r²SCAN predicts that Mn2GaBi (space group P4/nmm, #129) has a largest atomic moment of 3.70 μB, a magnetisation of 0.00 T, a size of the spin polarisation at Fermi level of 0.00 % and a lead of parallel spins over the best other order of -37 meV per magnetic atom. r²SCAN gives MnGaPo2 (space group P-3m1, #164) a formation energy of -0.30 eV/atom. r²SCAN predicts that AcIrP (space group P213, #198) has a density of 11.26 g/cm³, an energy above competing phases of 1 meV/atom, a cohesive energy of 5.94 eV/atom and a states at Fermi level of 0.47 per eV per atom. r²SCAN gives kesterite Cu2ZnGeS4 a bulk modulus of 83 GPa.